Calculated properties

AlTaSi (P3212), (0001) surface plane, film 9.0 angstroms in thickness
functional: DFT (r2SCAN)
electronic DOS in a window of about ±0.2 eV centered on the Fermi energy: 0.562 states/eV per atom

B1 plutonium monoantimonide
functional: hybrid DFT (HSE06)
remark: doubtful: the cells may be in different spin or electronic states, so their differences needn't come from the stated change
electronic DOS in a window of about ±0.2 eV centered on the Fermi energy: 1.373 states/eV per atom
spin polarization near EF: 88.48 %
maximum local spin moment: 5.007 μB
measured: ordered moment = 0.75 μB (NaCl type, for Pu, ferromagnetic phase)

Mn3P (Cmcm), (001) surface plane, film 3.4 angstroms in thickness
functional: DFT-PBEsol
remark: not the ground state
electronic DOS in a window of about ±0.2 eV centered on the Fermi energy: 0.940 states/eV per atom
spin polarization near EF: -16.95 %
maximum local spin moment: 3.122 μB

ZnLaSi (P-6m2), (11-20) surface plane, film 10.4 angstroms in thickness
functional: AM05
electronic DOS in a window of about ±0.2 eV centered on the Fermi energy: 0.739 states/eV per atom

YRhPdZn (F-43m)
functional: r2SCAN+D3(BJ)-ATM
electronic DOS in a window of about ±0.2 eV centered on the Fermi energy: 0.502 states/eV per atom
average band velocity magnitude at EF: 4.411 10⁵ m/s

Al4Ni3Ru2Ti (P4mm)
functional: BLYP
electronic DOS in a window of about ±0.2 eV centered on the Fermi energy: 0.551 states/eV per atom

GaZnIr2 (P4/mmm), (110) surface plane, film 12.7 angstroms in thickness
functional: vdW-DF-C09
remark: doubtful
electronic DOS in a window of about ±0.2 eV centered on the Fermi energy: 0.582 states/eV per atom

MoTa2Ti6 (P-3), (11-20) surface plane, film 11.8 angstroms in thickness
functional: DFT-PBEsol
electronic DOS in a window of about ±0.2 eV centered on the Fermi energy: 1.331 states/eV per atom

MoVNb2 (F-43m), (110) surface plane, film 8.9 angstroms in thickness
functional: hybrid DFT (HSE06)
electronic DOS in a window of about ±0.2 eV centered on the Fermi energy: 0.832 states/eV per atom

In5NiY3, (10-10) surface slab, roughly 13 angstroms thick, using the ordered phase's crystallographic axes
functional: hybrid DFT (HSE06)
electronic DOS in a window of about ±0.2 eV centered on the Fermi energy: 0.381 states/eV per atom

Ti4CuAl3 (R3m), (11-20) surface, 4.3 Å film
functional: optB88-vdW
electronic DOS in a window of about ±0.2 eV centered on the Fermi energy: 1.138 states/eV per atom

Al2Ti6C (Fm-3m), (111) surface plane, film 18.9 angstroms in thickness
functional: DFT (LDA)
electronic DOS in a window of about ±0.2 eV centered on the Fermi energy: 1.548 states/eV per atom
maximum local spin moment: 0.000 μB

Sn2InPd2RhY3 (Amm2), (110) surface plane, film 7.1 angstroms in thickness
functional: SOGGA
electronic DOS in a window of about ±0.2 eV centered on the Fermi energy: 0.545 states/eV per atom

GaAgBaGe2 (I-4m2)
functional: optB86b-vdW
electronic DOS in a window of about ±0.2 eV centered on the Fermi energy: 0.295 states/eV per atom

BaPd2Al5 (Immm)
functional: DFT-PBEsol
electronic DOS in a window of about ±0.2 eV centered on the Fermi energy: 0.334 states/eV per atom
Voigt–Reuss–Hill shear modulus: 46.59 GPa
modulus of elasticity (Hill average): 116.3 GPa
Poisson's ratio (Hill): 0.248
speed of sound (longitudinal, polycrystalline): 5.177 km s⁻¹
S-wave velocity of the polycrystalline material: 2.997 km s⁻¹

Ti12Zr6O (R-3m), (11-20) surface plane, film 9.0 angstroms in thickness
functional: DFT (r2SCAN)
electronic DOS in a window of about ±0.2 eV centered on the Fermi energy: 1.045 states/eV per atom

Pd5Se4 (P21/c), (100) surface, 12.9 Å film
functional: DFT-PBEsol
electronic DOS in a window of about ±0.2 eV centered on the Fermi energy: 0.531 states/eV per atom

NiPdSb (F-43m), (110) surface plane, film 10.4 angstroms in thickness
functional: WC
electronic DOS in a window of about ±0.2 eV centered on the Fermi energy: 0.761 states/eV per atom

MnPdTe2 (R3m), sheet, 2 layers
functional: rVV10
electronic DOS in a window of about ±0.2 eV centered on the Fermi energy: 0.492 states/eV per atom
spin polarization near EF: 34.76 %
maximum local spin moment: 3.730 μB

Sc8FeCu2 (C2/m), (110) surface, 4.5 Å film
functional: hybrid DFT (HSE06)
electronic DOS in a window of about ±0.2 eV centered on the Fermi energy: 0.800 states/eV per atom

SnAu2Y2 (P42/mnm), (101) surface plane, film 10.7 angstroms in thickness
functional: EV93
electronic DOS in a window of about ±0.2 eV centered on the Fermi energy: 0.628 states/eV per atom

Co5CuGa4 (P4/mmm), (110) surface, 8.0 Å film
functional: HSEsol
electronic DOS in a window of about ±0.2 eV centered on the Fermi energy: 0.177 states/eV per atom
spin polarization near EF: 41.90 %
maximum local spin moment: 1.940 μB

In3Ag7 (C2/m)
functional: BEEF-vdW
electronic DOS in a window of about ±0.2 eV centered on the Fermi energy: 0.279 states/eV per atom

Cu5Mg (C2/m), (100) surface plane, film 3.9 angstroms in thickness
functional: DFT (r2SCAN)
electronic DOS in a window of about ±0.2 eV centered on the Fermi energy: 0.314 states/eV per atom